Q: What does r2SCAN+D3(BJ)+SOC give for Zn2Si2P3Sb [C2]?
A: The mh* (harmonic average over directions) is 0.229 m0.

Q: What does DFT (r2SCAN) give for tetragonal Ba1 Ca1 Mn1 O4 [I4mm, #107] (+1.5% [001] uniaxial strain, lateral dimensions fixed) (remark: doubtful)?
A: The mh* (harmonic average over directions) is 1.392 m0.

Task: estimate the WC result for orthorhombic Au1 Ge1 Rh1 S4 [Imma, #74].
Answer: mh* (harmonic average over directions) 0.555 m0

Q: What does LAK give for tetragonal Ga2 O6 Sr3 [I4/mmm, #139]?
A: The mh* (harmonic average over directions) is 1.143 m0.

Q: What does rVV10+U give for tetragonal K2 O4 U1 [I4/mmm, #139]?
A: The mh* (harmonic average over directions) is 6.449 m0.

Task: estimate the r2SCAN+D3(BJ)-ATM result for triclinic Rb2 S4 Se1 Te1 [P1, #1] (-2.4% [001] uniaxial strain) (remark: doubtful).
Answer: mh* (harmonic average over directions) 1.500 m0

Task: estimate the DFT-PBEsol result for 2H-GaP ([1-100]–[0001] shear strain: +3%).
Answer: mh* (harmonic average over directions) 0.271 m0, E(ε) − E(0) 2.401 meV per atom and shear stress τ 1.280 GPa
Experimentally, unstrained GaP (F-43m) has a hole mass of 0.5 m_e (mean value).

Task: estimate the DFT (LDA) result for C5H6IN3O2 [P212121] (at 2 GPa) (remark: doubtful).
Answer: mh* (harmonic average over directions) 6.022 m0